Computed values

r2SCAN+rVV10 with HSE06 band edges gives tetragonal Cu2ZnGeS4 (001) contacted by hexagonal BaAg5 (11-21) (remark: this method failed a lab check: a barrier's change between two metals on one substrate) a ΦBn of 0.582 eV and a ΦBp of 1.08 eV.
r2SCAN+rVV10 with HSE06 band edges predicts that orthorhombic Ca2Si (001) contacted by hexagonal Mg (10-11) (remark: this method failed a lab check: a barrier's change between two metals on one substrate) has a ΦBn of 0.286 eV and a ΦBp of 0.391 eV.
r2SCAN+rVV10 with HSE06 band edges gives P63/mmc Tm(0001) on R-3m AgScO2(01-12) (remark: this method failed a lab check: a barrier's change between two metals on one substrate; 4f levels left out) a ΦBn of 1.25 eV and a ΦBp of 2.27 eV.
r2SCAN+rVV10 with HSE06 band edges gives I4/mmm VNi3(101) on P-3m1 Pr2O3(0001) (remark: this method failed a lab check: a barrier's change between two metals on one substrate; 4f levels left out) a ΦBn of 1.08 eV and a ΦBp of 4.11 eV.
r2SCAN+rVV10 with HSE06 band edges gives Pm-3m VTc(100) on Pn-3m SiC2N4(100) (remark: this method failed a lab check: a barrier's change between two metals on one substrate) a ΦBn of 2.78 eV and a ΦBp of 2.79 eV.
r2SCAN+rVV10 with HSE06 band edges gives pyrochlore La2Zr2O7 (110) contacted by rutile IrO2 (100) (remark: this method failed a lab check: a barrier's change between two metals on one substrate) a ΦBn of 3.39 eV and a ΦBp of 2.15 eV.
r2SCAN+rVV10 with HSE06 band edges gives the CaO (110)/W (110) interface a ΦBn of 1.43 eV.
r2SCAN with hybrid band edges predicts that Hf0.6Si0.4O2/GaN (remark: a learned potential made the glass; this method failed a lab check: barrier for electrons) has a conduction band offset (insulator relative to the semiconductor) of 2.91 eV.
r2SCAN+rVV10 with HSE06 band edges gives trigonal Hf2N2S (01-11) contacted by tetragonal CrO2 (100) (remark: this method failed a lab check: a barrier's change between two metals on one substrate) a ΦBn of 1.70 eV and a ΦBp of 0.0457 eV.
r2SCAN with HSE06 band edges predicts that the AlSb (001)/Sr interface (remark: this method failed a lab check: a barrier's change between two contacts on one III–V crystal; this method failed a lab check: a barrier's change between two nitrides or other such compounds on Si or Ge) has a ΦBn of 0.354 eV and a ΦBp of 1.22 eV.
r2SCAN+rVV10 with HSE06 band edges predicts that the polar orthorhombic hafnia-structured ZrO2 (210)/Ir (111) interface has a ΦBn of 2.85 eV.
r2SCAN with HSE06 band edges gives Fe on CdS(10-10) (remark: this method failed a lab check: a barrier's change between two contacts on one III–V crystal; this method failed a lab check: a barrier's change between two nitrides or other such compounds on Si or Ge) a ΦBn of 0.0640 eV and a ΦBp of 2.10 eV.
r2SCAN+rVV10 with HSE06 band edges predicts that hexagonal Li3As (0001) contacted by cubic TiN (100) (remark: this method failed a lab check: a barrier's change between two metals on one substrate) has a ΦBn of 0.0244 eV and a ΦBp of 1.06 eV.
r2SCAN with HSE06 band edges predicts that α-FeSi2 on Si(111) has a ΦBn of 0.685 eV and a ΦBp of 0.434 eV. Experiment gives FeSi2 on Si a Schottky barrier for electrons of 0.68 eV (n-type Si).
r2SCAN+rVV10 with HSE06 band edges predicts that monolayer TiS3 on PdTe2 (remark: this method failed a lab check: a barrier's change between two contacts, against spectra) has a ΦBn of 0.349 eV and a ΦBp of 0.766 eV.
r2SCAN+rVV10 with HSE06 band edges predicts that rhombohedral CaMgC2O6 (21-34) contacted by face-centered cubic Ag (111) (remark: this method failed a lab check: a barrier's change between two metals on one substrate) has a ΦBn of 2.92 eV and a ΦBp of 4.27 eV.
r2SCAN+rVV10 with HSE06 band edges predicts that cubic Y2Ti2O7 (100) contacted by NaCl-type NdTe (100) (remark: this method failed a lab check: a barrier's change between two metals on one substrate; 4f levels left out) has a ΦBn of 0.338 eV and a ΦBp of 4.16 eV.
r2SCAN+rVV10 with HSE06 band edges predicts that trigonal SnS2 (0001) contacted by hexagonal Pm (0001) (remark: this method failed a lab check: a barrier's change between two metals on one substrate; 4f levels left out) has a ΦBn of 0.983 eV and a ΦBp of 1.30 eV.
r2SCAN+rVV10 with HSE06 band edges predicts that tetragonal Sr2ZnN2 (110) contacted by orthorhombic YSi (001) (remark: this method failed a lab check: a barrier's change between two metals on one substrate) has a ΦBn of -0.0626 eV and a ΦBp of 1.68 eV.
r2SCAN+rVV10 with HSE06 band edges gives Pm-3m RuAl(110) on Fm-3m Rb2O(111) (remark: this method failed a lab check: a barrier's change between two metals on one substrate) a ΦBn of 2.03 eV and a ΦBp of 0.720 eV.
r2SCAN+rVV10 with HSE06 band edges gives antifluorite Na2O (110) contacted by rock-salt TbAs (100) (remark: this method failed a lab check: a barrier's change between two metals on one substrate; 4f levels left out) a ΦBn of 0.306 eV and a ΦBp of 3.29 eV.
r2SCAN with HSE06 band edges gives the ZnTe (110)/Ti interface (remark: this method failed a lab check: a barrier's change between two contacts on one III–V crystal; this method failed a lab check: a barrier's change between two nitrides or other such compounds on Si or Ge) a ΦBn of 0.791 eV and a ΦBp of 1.17 eV.
r2SCAN+rVV10 with HSE06 band edges predicts that monoclinic Y2SiO5 (10-1) contacted by L21 Co2MnAl (111) (remark: this method failed a lab check: a barrier's change between two metals on one substrate) has a ΦBn of 2.14 eV and a ΦBp of 4.42 eV.
r2SCAN+rVV10 with HSE06 band edges predicts that cubic BeS (110) contacted by α-W (110) (remark: this method failed a lab check: a barrier's change between two metals on one substrate) has a ΦBn of 1.27 eV and a ΦBp of 2.81 eV.